one N$_2$ molecule on free-standing 1L 1H-MoS$_2$ with a closest-spaced pair of S vacancies, one in the upper and one in the lower face by RPBE-D3(0) on r2SCAN+rVV10 geometries (remark: r2SCAN+rVV10 missed its lab check on the few such cases measured; the molecule can also react with the sheet) → ΔE$_{ads}$ in the physisorption well (negative when bound) -0.154 eV
Nb_1 on monolayer WS$_2$ by GGA-PBEsol (remark: the same calculation in r2SCAN+rVV10 missed its lab check on barriers; the adatom is metastable, as it's lower once it enters or rearranges the surface) → activation energy for adatom hopping along the easiest direction 0.794 eV